Simulation summary

interstitial-type O defect near the boundary of non-crystalline SiO2 on non-crystalline InGaZnO4 (interface 2, depth 3.0 Å into a-InGaZnO4, CN(In) = 1 and CN(O) = 1 for charge +1, CN(In) = 3 for charge -2) was studied in TASK (remark: one site in one model; a metastable level in HSE06; the glass itself may hold the carrier; not converged with the cell's size; its depth differs with its charge; the same calculation in HSE06 missed its lab check), where its transition level above valence band of amorphous InGaZnO4 (-1/-2) equals 0.67 eV.
Within r²SCAN, a Ga atom (bonded to 4 O; 3.71 Å from the defect) at an O vacancy holding one H (charge -1; as H on metal; the missing O was bonded to 2 In and 1 Zn; nearest metals In at 1.8 Å, In at 1.8 Å, Zn at 2.0 Å, Ga at 3.0 Å and Ga at 3.4 Å) in InGaZnO4 quenched into the amorphous state at 3 K ps⁻¹ (remark: not checked against measurements; a learned potential made the glass; metals trap two of the electrons, and in HSE06 such forms are almost never as stable as charge +1; without the cell's charged background, about 0.2 eV higher per unit of positive charge; with the core hole its sign may differ) is found to have an initial-state Ga 1s binding-energy shift (relative to its element's mean in the defect-free film) of -0.21 eV and an initial-state Ga 1s binding-energy shift (relative to the same atom without the defect) of -0.06 eV.
pseudomorphic Os/Ru(0001) (3-monolayer film) was studied in r²SCAN+rVV10, where its work function equals 5.46 eV, its shortest distance from the first layer to substrate Ru equals 2.67 Å, its Bader charge per atom of the first layer equals -0.04 e, its magnitude of the top layer's Hirshfeld spin moment per atom equals 0.00 μB and its top layer's d-band centre relative to the Fermi level equals -1.81 eV.
The reaction Hf(NMe2)4 → HfC8H24N4(H2)* (in which the surface's O-H bond parts, with what it took from the surface in brackets; Hf(NMe2)4 = tetrakis(dimethylamido)hafnium) at a full inhibitor layer of trimethoxy(propyl)silane (bound by Si(nPr)(OMe)3 + H* → SiC5H13O2* + CH4O; 1.6 per nm²), less one molecule per cell, on OH-terminated amorphous Ta2O5 (4.7 OH nm⁻²) (supercell area 1.27 nm², p_gas = 10 Pa) was studied in transition-state theory on r²SCAN+rVV10 (remark: not checked against measurements; one patch of a glass that a learned potential made; the product can fall back, so it assumes a further step that takes 1 s; the slab has a lower form; with estimated vibrations), where its log10 of the net rate per site in s⁻¹, ignoring competing reactions (150 °C) equals 0.2, its log10 of the net rate per site in s⁻¹, ignoring competing reactions (250 °C) equals -3.6 and its log10 of the net rate per site in s⁻¹, ignoring competing reactions (350 °C) equals -6.2.
Within r²SCAN+rVV10 with HSE06 band edges, B on P's site in In4AsP3 (P-43m) (an ordered alloy, in the growth that favours it most, with chemical potentials relative to the elements of -0.28 eV for B and -0.7 eV for P) (remark: the defect may not keep this charge in a larger cell; not checked against measurements) is found to have a formation energy with Fermi level at valence band top (charge +1) of 3.92 eV.
a single gas-phase pair of neutral Cl and K atoms (most stable electronic state found, E = 0 for the dissociated atoms) was studied in scalar-relativistic MP2 (remark: not checked against measurements), where its interaction energy (1 Å apart) equals 87.07 eV, its interaction energy (1.1 Å apart) equals 57.11 eV, its interaction energy (1.2 Å apart) equals 39.10 eV, its interaction energy (1.3 Å apart) equals 28.50 eV, its interaction energy (1.4 Å apart) equals 20.40 eV and its interaction energy (1.5 Å apart) equals 13.87 eV.
Within r²SCAN+rVV10, Cu ad-cluster of 2 atoms on Si(110) with full H termination, one H to each top Si atom (most favorable stacked or standing-up configuration) is found to have a shortest Cu-Cu distance within the cluster of 2.21 Å, a shortest distance to a surface H atom of 1.64 Å, a net Hirshfeld spin moment on the cluster of 0.0 μB and an adhesion energy against the free cluster frozen in this shape (positive if bound) of 1.48 eV.
Within ωB97M-V//PBE0-D3(BJ), the gas-phase reaction Ir(MeCp)(CO)2 + NH3 → Ir(NH2)(CO)2 + MeCpH (remark: not checked against measurements) is found to have a reaction enthalpy at 298 K of 165.2 kJ/mol, a Gibbs energy of reaction at 298 K and 1 bar of 157 kJ/mol, a Gibbs energy of reaction at 500 K and 1 bar of 150 kJ/mol and a Gibbs energy of reaction at 700 K and 1 bar of 143 kJ/mol.
ZrO2 in the monoclinic P21/c phase with cation-site fractions of 6.25% Al and 3.12% Si and a compensating O-site vacancy fraction of 1.56% (fully relaxed, single Zr29Al2SiO63 SQS) was studied in r²SCAN+rVV10 (remark: not checked against measurements; the monoclinic phase is strongly distorted), where its shortest edge of the pseudocubic cell equals 5.121 Å, its middle edge of the pseudocubic cell equals 5.126 Å and its longest edge of the pseudocubic cell equals 5.351 Å.
Ge on Si's site next to a vacancy of Si in β-Si3N4 (P63/m) (charge -1, spin 1/2, about C1 symmetry, nucleus: Ge with 4 N at 1.80 to 1.87 Å, part of the defect, 3.73 Å from the atom with the most spin) was studied in HSE (remark: the isotropic part lacks core polarization), where its principal ⁷³Ge hyperfine value (smallest in size) equals 0.01 MHz, its principal ⁷³Ge hyperfine value (middle in size) equals 0.02 MHz and its principal ⁷³Ge hyperfine value (largest in size) equals -0.12 MHz.
Within r²SCAN with semicore states, a Ga atom (bonded to 4 O at 1.85 to 1.90 Å) in non-crystalline In–Ga–Zn oxide with [In]:[Ga]:[Zn] = 1:3:6 (quenched structure 4, no defects) (remark: such values missed their lab check; a learned potential made the glass) is found to have a quadrupole coupling C_Q of ⁷¹Ga of 25.2 MHz.
Si on Hf's site next to a vacancy of O in monoclinic HfO2 (P21/c) (in its lowest form at each charge) was studied in HSE (remark: the supercell may bias an open shell's anisotropy; not checked against measurements), where its slope of the formation energy with tensile biaxial strain in the (001) plane (charge -1, Fermi level at the valence band top) equals -49 meV/% and its slope of the formation energy with tensile strain under uniaxial stress along [100] (charge -1, Fermi level at the valence band top) equals -87 meV/%.
Within rev-vdW-DF2, dissociation of adsorbed MoO2Br2 into MoOBr2* and O* on Si-terminated Mo3Si(110) (remark: this method missed its lab check; it probably has a faster way to split) is found to have an activation barrier from the adsorbed reactant of 0.77 eV and an energy of the transition state relative to the gas-phase reactant of -2.61 eV.
Within r²SCAN+rVV10, lithium- and silicon-codoped wurtzite AlN, with 12.5% and 25% of cation sites occupied, respectively (fully relaxed, single Al30Si12Li6N48 SQS) (remark: this method missed its lab check) is found to have an electromechanical coupling kt² of 6.7 %.
Mo in place of one Co atom 1.9 Å below the ferromagnetic Co(0001) surface was studied in r²SCAN+rVV10 on rescaled rev-vdW-DF2 geometries (remark: the same calculation in rev-vdW-DF2 missed its lab check on pure metals), where its substitution energy (Mo taken from solid Mo, Co returned to ferromagnetic solid Co) equals 1.26 eV and its segregation energy (from the like site 4.0 Å deep, negative if this site is favored) equals 0.04 eV.
Within HSE06 (relaxed in HSE06), the N dopant at the O site of amorphous Ga-Zn-O with cation ratio Ga:Zn = 5:1 (O site, originally CN = 3 with r(O–Ga) = 1.84, 1.92, 1.96 Å) (remark: a learned potential made the glass; not checked against measurements, and a related check on crystals missed; one site in one model) is found to have a transition level below conduction band (+1/0) of 1.89 eV, a transition level below conduction band (0/-1) of 1.34 eV, a transition level above valence band (+1/-1) of 2.05 eV, a transition level above valence band (+1/0) of 1.77 eV and a transition level above valence band (0/-1) of 2.32 eV.
Within transition-state theory on rev-vdW-DF2//r²SCAN+rVV10, Hf(NO3)4 adsorbed on a full inhibitor layer of butanethiol (bound by BuSH → C4H9S* + ½ H2; 5.7 per nm²) on bare Ru(0001) surface (supercell area 1.57 nm², p_gas = 10 Pa) (remark: not checked against measurements; the adsorbed precursor is ionized, so this holds only at about one per cell; with estimated vibrations) is found to have a log10 of the equilibrium fractional coverage by the intact molecule, ignoring reactions (250 °C) of -7.1.
Within rev-vdW-DF2//r²SCAN+rVV10, the etch step HF(g) → F (on 1 Ti) + H (on 1 C) (HF breaking its H-F bond) on bare (100) facet of TiC (1.21 nm² supercell) (remark: not checked against measurements) is found to have an activation barrier (from the adsorbed state) of 0.03 eV, a transition-state energy (relative to the separated reactants) of -0.43 eV and a reverse barrier of 0.66 eV.
An H atom (neighbours Ga at 1.65 Å (which has 4 O), Ga at 2.05 Å (5 O); nearest O at 2.52 and 2.62 Å) at an O vacancy holding one H (charge 0; as H on metal; the missing O was bonded to 3 Ga; nearest metals Ga at 1.8 Å, Ga at 2.0 Å, Ga at 2.7 Å, Ga at 3.1 Å and Ga at 3.4 Å) in amorphous In-Ga oxide (In:Ga = 1:5) was studied in HSE06 on r²SCAN geometries (remark: a learned potential made the glass; this form is never the stable one in HSE06), where its net s spin on the atom (in its PAW sphere) equals 0.001 electrons.
Within ωB97M-V/C-PCM//B3LYP-D4, the F⁻-induced scission of the Al–O bond of Al(OH)2(H2O)-OSi(OH)3 (a model cluster for Al silicate) in water (with 3 extra explicit water molecules and 1 M etchant, route where the new group first attaches to the metal) (remark: this method missed its lab check; the change with temperature is unreliable; the metal has fewer neighbors than in many solids, so may react far more easily than its film; the metal may hold too few waters; ωB97M-V's barriers on metals are below measured ones; forms with a further bridge, which can be much lower, were left out) is found to have a log10 of the Eyring rate per bond in s⁻¹ (80 °C, 1 mol/L of etchant) of 2.6.
Within DD-PBE0, O_i defect in amorphous In-Ga-Zn oxide, cation ratio In:Ga:Zn = 2:1:1 (at a site where it rests at charge 0 as a peroxide ion, with O bonded to Zn at 2.06 Å, In at 2.18 Å, In at 2.40 Å, and O bonded to In at 2.16 Å, In at 2.19 Å, Zn at 2.28 Å) (remark: a learned potential made the glass; not checked against measurements, and a related check on crystals missed; a single hole may be bound too weakly; one site in one model) is found to have an effective correlation energy U of -0.62 eV.
Fe on In's site in bixbyite In2O3 (Ia-3) (charge +1, spin 2, on the In site with 6 O at a mean 2.19 Å, about C2 symmetry, nucleus: O with 3 In at 2.14 to 2.22 Å and 1 Fe at 2.15 Å, 2.15 Å from the atom with the most spin, mean of 2 alike) was studied in HSE, where its principal ¹⁷O hyperfine value (smallest in size) equals -9.83 MHz, its principal ¹⁷O hyperfine value (middle in size) equals -10.4 MHz, its principal ¹⁷O hyperfine value (largest in size) equals -24.7 MHz and its core-polarization part of the isotropic ¹⁷O hyperfine coupling equals 4.29 MHz.
a single gas-phase pair of neutral Ni and Tl atoms (energy: CM frame, scattering: classical, potential: repulsive part, state: lowest found) was studied in scalar-relativistic ωB97M-V (remark: not checked against measurements), where its momentum-transfer cross section (at 100 eV) equals 4.70 Å², its momentum-transfer cross section (at 300 eV) equals 2.99 Å², its momentum-transfer cross section (at 1000 eV) equals 1.68 Å² and its momentum-transfer cross section (at 3000 eV) equals 0.935 Å².
Within r²SCAN, an O atom (bonded to 2 Ga and 1 Zn; 3.15 Å from the defect) at an O vacancy holding one H (charge -1; as H on metal; the missing O was bonded to 1 Ga and 3 Zn; nearest metals Zn at 1.4 Å, Zn at 1.9 Å, Zn at 2.0 Å, Ga at 2.3 Å and Zn at 3.3 Å) in Ga-Zn-O in the amorphous phase (Ga:Zn at. ratio 1:5) (remark: not checked against measurements; a learned potential made the glass; it may ionize in a larger cell; metals trap two of the electrons, and in HSE06 such forms are almost never as stable as charge +1; without the cell's charged background, about 0.2 eV higher per unit of positive charge; with the core hole its sign may differ) is found to have an initial-state O 1s binding-energy shift (relative to its element's mean in the defect-free film) of -0.03 eV and an initial-state O 1s binding-energy shift (relative to the same atom without the defect) of -0.03 eV.